We ran HSE on CdAl4P4Se [R3m] and found that its magnetic moment per atom is 0.0 μ_B/atom.

When CuMg₂InS₄ [#121] is calculated with HSE06+D3, the formation energy from the elements is -1.1 eV atom⁻¹.